Calculations on ordered In0.25Ga0.75As (Pmm2) (biaxially strained by -0.5% in the (010) plane) with HISS yield a theoretical E_g of 1.46 eV. In the lab, In0.25Ga0.75As (alloy, F-43m) shows a band gap of 1.18 eV (film, strained on GaAs, optical measurement).
With DD-RSH-CAM+SOC, we obtain for La3BiO3 (C2/m) a theoretical E_g of 0.95 eV.
With HSE, we obtain for Ti3Cu4Ge2 (P-62m) a theoretical E_g of 0.00 eV.
With DFT-LDA, we obtain for Sn2O (P-3m1) a theoretical E_g of 0.00 eV.
Calculations on Ta4Nb3 (P6/mmm) with DFT-LDA yield a theoretical E_g of 0.00 eV.
With DD-PBE0, we obtain for Ag2Pb2Se3 (C2/m) a theoretical E_g of 0.63 eV.
Calculations on TiAuZnAl (F-43m) with HSE03+SOC yield a theoretical E_g of 0.00 eV.
Calculations on TiN (P-6m2) with GGA-PBEsol yield a theoretical E_g of 0.00 eV. In experiments on TiN (rock-salt (B1), Fm-3m), the band gap is 0 eV (a metal, no gap).